Computed values

Na3InI6 (R-3) / PBEsol / harmonic mean of the directional hole effective masses 0.648 m0 / arithmetic mean of the Voigt and Reuss shear moduli 5.31 GPa / Hill-averaged Young's modulus 14.04 GPa / elastic stiffness constant C11 17.12 GPa / elastic stiffness constant C12 7.78 GPa / elastic stiffness constant C13 12.54 GPa
PtGeS (P213) / AM05 / harmonic mean of the directional hole effective masses 0.332 m0
CsRb2InCl6 (R3) / r²SCAN (remark: doubtful) / harmonic mean of the directional hole effective masses 7.082 m0
AgInGeTeS3 (P1) / r²SCAN / harmonic mean of the directional hole effective masses 1.011 m0 / arithmetic mean of the Voigt and Reuss shear moduli 13.75 GPa / Hill-averaged Young's modulus 36.14 GPa / maximum phonon frequency at Γ (simulation cell) 372.8 cm⁻¹ / E_mix (ref. AgInGeS4 and AgInGeTe4, both I-4) 14.14 meV/atom / νH 0.314